Computed values

We ran LAK on r2SCAN geometries on In2O3 (Ia-3) with Zr on 6.25% of the In sites (1.9×10²¹ cm⁻³) (periodic array of neutral dopants, site beside 6 O, at the undoped r2SCAN lattice, site symmetry 2, no spin-orbit coupling) (remark: not checked against measurements; another form is close in energy, and other methods may prefer it) and found that its average energy of the resonant Zr d level in the conduction band (VBM = 0) is 5.51 eV, its E$_{min}$ − E$_{VBM}$ for the Zr d level in the conduction band is 4.72 eV, its top of the Zr d states in the conduction band, measured from the valence band maximum is 6.04 eV, its fractional occupancy f of the Zr d resonance in the conduction band is 0.0 % and its degree of localisation on Zr of the Zr d level in the conduction band is 52 %.
We ran r²SCAN on SnO2 (P42/mnm) with Zr on 6.25% of the Sn sites (1.7×10²¹ cm⁻³) (periodic array of neutral dopants, at the undoped r2SCAN lattice, no spin-orbit coupling) (remark: not checked against measurements) and found that its average energy of the resonant Zr d level in the conduction band (VBM = 0) is 5.20 eV, its E$_{min}$ − E$_{VBM}$ for the Zr d level in the conduction band is 4.21 eV, its top of the Zr d states in the conduction band, measured from the valence band maximum is 6.34 eV, its fractional occupancy f of the Zr d resonance in the conduction band is 0.0 % and its degree of localisation on Zr of the Zr d level in the conduction band is 57 %.